DFT results

Compound	Symmetry	Functional	Result
rhombohedral Ta2Li16ON8	No. 148	r²SCAN	hole Frohlich coupling 4.05; hole polaron binding 327 meV
cubic Y3Sb5O12	No. 217	r²SCAN	hole Frohlich coupling 7.51
orthorhombic BaZnC2N4	No. 61	r²SCAN	hole Frohlich coupling 5.63
tetragonal ZnLi6O4	No. 137	r²SCAN	hole Frohlich coupling 5.68